First-principles data

Formula & Symmetry & Method & DOS(E_F) [per eV per atom] \\
\hline
Ti5Ta2Al2 & No. 12 & DFT (r2SCAN) & 0.75 \\
Ba3In2Ga2 & Immm & DFT (r2SCAN) & 0.19 \\
La3Y2In3 & No. 71 & DFT (r2SCAN) & 1.15 \\
SrPdZn2Ge & Imm2 & DFT (r2SCAN) & 0.40 \\
Rh3Sn2 & No. 164 & DFT (r2SCAN) & 0.28 \\
V5Ni7 & C2/m & DFT (r2SCAN) & 0.79 \\
LaMnPt2 & R-3m & DFT (r2SCAN) & 0.36 \\
NiTi2S4 & Fd-3m & DFT (r2SCAN) & 0.25 \\
Sc2Hf3TaN6 & C2/m & DFT (r2SCAN) & 0.25 \\
MnNi6Rh & No. 123 & DFT (r2SCAN) & 0.96 \\
NaAg4Br6 & Amm2 & r²SCAN+rVV10 & 0.43 \\
CaCuSi & No. 194 & DFT (r2SCAN) & 0.62 \\